Simulation summary

hexagonal In₃RuY₃Ge₂ [#189], (10-10) surface plane, 6.3 Å film by DFT-r2SCAN → work function φ 3.4 eV
tetragonal Hf₃Mg₅ [#123], (110) surface plane, 8.8 Å film by DFT-r2SCAN → work function φ 3.8 eV
rhombohedral Pb₃Ba [#166], (0001) surface plane, 5.7 Å film by optB88-vdW → work function φ 2.8 eV
rhombohedral CrV₃Se₈ [#166], ultrathin sheet, 2 layers by HSE03 → work function φ 5.8 eV